DFT results

| compound | case | theory | result |
|---|---|---|---|
| intermediate in the aqueous oxidation of the Ge-Ge bond of Ge(OH)2F-GeH3 (a cluster model of germanium) by H2O2 | 3 further explicit waters, etchant at 1 mol/L, multistep oxidation; at this point: adduct | B3LYP-D4/C-PCM | Ge-Ge distance (bond to the leaving group) 2.439 Å |
| first transition state in the aqueous oxidation of the Ge-Ge bond of Ge(GeH3)2(OH)-GeH3 (a cluster model of germanium) by H2O2 with F⁻ | 3 further explicit waters, etchant at 1 mol/L, its parts already together, multistep oxidation; at this point: Ge-O forms and 2 H transfers | B3LYP-D4/C-PCM | Ge-Ge distance (bond to the leaving group) 2.437 Å; magnitude of the imaginary frequency 380 cm-1; Ge-O distance (forming bond) 2.646 Å; angle between the forming bond and the bond to the leaving group 77 degrees |